[transition-state theory on HSE06-D3(BJ)//r2SCAN+rVV10] non-crystalline SiO2 with 4.1 surface OH groups per square nanometer, reaction [C2H3O2]* + Mo(PhEt)2 → [C2H3O2]Mo(PhEt)* + PhEt (Mo(PhEt)2 = bis(ethylbenzene)molybdenum) at a full inhibitor layer of acetic acid (bound by AcOH + OH* → C2H3O2* + H2O; 3.4 per nm²), 1.45 nm² surface unit cell, gas-phase pressure of 10 Pa (remark: not checked against measurements; one patch of a glass that a learned potential made; the separated products may be too high; the slab has a lower form; with estimated vibrations): Arrhenius activation energy of desorption of the gaseous product (250 °C) = 0.46 eV, log10 of the rate constant of desorption of the gaseous product in s⁻¹ (250 °C) = 11.8
[B3LYP-D4/C-PCM] Si–C bond cleavage by aqueous OH⁻ in the low-k organosilicate cluster model Si(OSiH3)3-CH3, 3 added explicit waters, c(etchant) = 1 mol/L, along the associative path (remark: this method missed its lab check; B3LYP-D4 and ωB97M-V disagree, so the saddle may be misplaced): Gibbs energy rise at 25 °C (between the two points that set ωB97M-V's barrier) = 164.4 kJ/mol